Simulation summary

H-passivated Si(001)-2×1, reaction SnCl2(g) + H* → SnHCl2* (insertion in a surface bond) at a surface Si atom, lateral cell size 2.36 nm² by transition-state theory on HSE06-D3(BJ)//r2SCAN+rVV10 (remark: not checked against measurements) → log10 surface reaction rate constant (s⁻¹, from the adsorbed state, 800 °C) 5.9, log10 surface reaction rate constant (s⁻¹, from the adsorbed state, 1000 °C) 7.0
fcc Rh(111) / 1 atomic plane of hcp Ru(0001) / fcc Rh(111) junction, listed from the bottom up, strained by up to 0.4%, close-packed rows parallel, the two leads twinned by r2SCAN (remark: this method missed its lab check; an idealized interface; it has moments that may be an artifact) → work of adhesion between the Ru and the upper Rh 5.19 J/m2
a-Si3N4 surface bearing 4.3 NH2 groups and 4.3 NH groups per nm², reaction N-H* + Ru(EtCp)2 → N-Ru(EtCp)* + EtCpH (Ru(EtCp)2 = bis(ethylcyclopentadienyl)ruthenium) at a full inhibitor layer of HCOOH (bound by HCOOH + NH2* → CHO2* + NH3; 4.3 per nm²), 1.16 nm² supercell, gas pressure 10 Pa by transition-state theory on optB88-vdW//r2SCAN+rVV10 (remark: not checked against measurements; its edge-sharing tetrahedra may be unusually reactive; one patch of a glass that a learned potential made; the slab has a lower form; with estimated vibrations) → log10 of the site-normalized net reaction rate in s⁻¹ at 150 °C, with competing channels neglected -18.6, log10 of the site-normalized net reaction rate in s⁻¹ at 250 °C, with competing channels neglected -14.6, log10 of the site-normalized net reaction rate in s⁻¹ at 350 °C, with competing channels neglected -12.4
the reactant complex of the gas-phase ligand exchange HfCl4 + Zn(C2H5)2 → Hf(C2H5)Cl3 + Zn(C2H5)Cl, singlet by ωB97M-V//ωB97X-D3(BJ) (remark: not checked against measurements) → relative enthalpy at 298 K (vs. separated reactants) -27.2 kJ/mol